Calculated properties

crystal, space group, system, functional, remark, result
vacant O site in amorphous In–Zn oxide (In:Zn = 1:2), -, site mean, HISS + transition-state theory with r2SCAN prefactors, a learned potential made the glass; not checked against measurements, "log₁₀ Γ_v (Γ_v in s⁻¹), minimum-barrier vacancy hop, charge +2, T = 100 °C 5.7; log₁₀ Γ_v (Γ_v in s⁻¹), minimum-barrier vacancy hop, charge +2, T = 250 °C 7.9; log₁₀ Γ_v (Γ_v in s⁻¹), minimum-barrier vacancy hop, charge +2, T = 400 °C 9.0"
pristine Al(111), -, "ordered monolayer of the carboxylic acid C3H6O2 (R-COOH → RCOO* + ½ H2, R = ethyl), grafting density 3.63 molecules/nm², 1 per simulation cell", r2SCAN+rVV10 on rev-vdW-DF2 geometries, not checked against measurements; a thicker slab binds a little more weakly, SAM formation energy per molecule vs the unfunctionalized surface and gas-phase precursor (negative if exothermic) -1.90 eV
the intermediate in the aqueous cleavage of the Si-O bond of SiH(CH3)2-OSiH3 (a cluster model of a silylated oxide or low-k film) by HF2⁻, -, "3 further explicit waters, etchant at 1 mol/L, associative path; at this point: adduct", ωB97M-V/SMD//B3LYP-D4, -, WBI(Si–O_leaving) 0.35; IAO charge on the central Si atom 1.40 e; intrinsic atomic orbital (IAO) charge of the departing oxygen -0.94 e; Wiberg bond order of the new Si–F bond 0.42
amorphous InGaZnO4 of low density (5.24 g/cm³), -, "O atom (neighbours Zn at 2.12 Å (which has 4 O), In at 2.12 Å (5 O), In at 2.16 Å (3 O), Zn at 2.27 Å (4 O); 2.98 Å from the defect) at an O vacancy holding one H (charge 0; as H on metal; the missing O was bonded to 1 In, 1 Ga and 1 Zn; nearest metals In at 1.5 Å, Ga at 1.8 Å, Zn at 2.2 Å, Zn at 3.4 Å and Zn at 3.5 Å)", HSE06 on r2SCAN geometries, a learned potential made the glass; this form is never the stable one in HSE06, integrated s spin density within the atom's PAW sphere 0.007 electrons; p-orbital spin population in the atom's PAW sphere 0.037 electrons
a-Ga-Zn-O (cation ratio Ga:Zn = 2:1), -, "Ga atom (bonded to 4 O; 3.34 Å from the defect) at an O vacancy (charge 0; the missing O was bonded to 2 Ga and 1 Zn; nearest metals Ga at 1.5 Å, Ga at 1.5 Å, Zn at 2.3 Å, Ga at 2.9 Å and Ga at 3.3 Å)", LAK on r2SCAN geometries, such values missed their lab check; a learned potential made the glass, ⁷¹Ga quadrupolar coupling constant C_Q -13.7 MHz
a free-standing (101) film of 6 cation layers cut from tetragonal (P42/nmc) HfO2, -, "indexed on a 3.6 × 3.6 × 5.2 Å cell, with 2 H2O taken up on each face, doped with 1 Al for Hf and 1 interstitial H per 45 Å² cell, dopants in the middle layers", r2SCAN+rVV10, not checked against measurements; the doped film is only metastable; sensitive to the arrangement of H; the k-mesh can miss a band edge, ionisation energy at the face with the higher vacuum level before doping 6.83 eV; I_P at the lower-vacuum-level face (pre-doping) 6.55 eV; electron affinity at the face with the higher vacuum level before doping 2.26 eV; electron affinity on the side that had the lower vacuum level in the undoped film 1.98 eV; calculated band gap E_g (counting any surface states) 4.6 eV
rhodium silicide, Pnma, "Zn_Si center, chemical-potential range limited by precipitation of the pure elements or by vacancies forming spontaneously, without other compounds as competing phases", r²SCAN, not checked against measurements, dissolution energy of Zn from bulk Zn (Rh-rich) -0.27 eV; dissolution energy of Zn from bulk Zn (Si-rich) 1.42 eV
a bilayer of GaSe-type Ga2SeTe (Te-Ga-Ga-Se from the bottom) on SnSe2 in AbC CaaC stacking, -, "sites lettered from the bottom, anions in capitals, strained to a common lattice", LDA, "not checked against measurements; rough, as the gap is nearly or fully closed", "energy relative to AbC AbbA stacking 95.36 meV per unit cell; vertical distance between the nearest atomic planes of adjacent layers 3.901 Å; Δφ (electrostatic potential in vacuum, above minus below) 222.7 mV"
amorphous HfO2 on monolayer WSe2, -, O atom (bonded to 2 Hf at 1.96 to 2.00 Å with an angle of 107°; 3.9 Å from the defect's centre; 0.8 Å into the amorphous HfO2 from the interface) at a Se vacancy with added 2 H (charge 0; 2.0 Å into the monolayer WSe2 from the interface) in a stack, PBEsol ΔSCF on HSE06+D3(BJ) geometries, atoms' shifts narrowly missed their lab check; one small model of the interface, "oxygen 1s binding energy minus its average over the interior of the amorphous HfO2 lacking the defect -0.59 eV; initial-state (IS) core-level shift ΔE_IS of O 1s, with the mean binding energy inside the defect-free amorphous HfO2 taken as zero -0.40 eV; final-state contribution to the O 1s core-level shift relative to the mean line inside defect-free amorphous HfO2 -0.19 eV"
Ta4N5, I4/m, Zn_Ta center, optB86b-vdW on r2SCAN geometries, not checked against measurements, dissolution energy of Zn with elemental bulk Zn and Ta as reference states 3.09 eV
MoF6/θ-TaN(0001) with a full monolayer of NH on the next-layer N positions, -, "not dissociated, surface concentration 1.12E14 cm-2", vdW-DF2, an idealized termination; a bond of the surface opens, shortest bond from adsorbate Mo to surface Ta 2.73 Å
hydrolysis of the Ge–Si bond in the SiGe cluster model GeH2(SiH3)-SiH3 by H2O in aqueous solution, -, "alternative direct route with no adduct rather than the lowest route found, in neat water with 4 additional explicit waters", r2SCAN-D4/SMD//B3LYP-D4, "this method missed its lab check; rough, as a constrained structure stands in for a saddle; ωB97M-V's barriers for Ge and SiGe are far above those from measured etch rates", "effective activation Gibbs energy at 25 °C (maximum rise above the lowest preceding minimum, reactants included) 198.1 kJ/mol"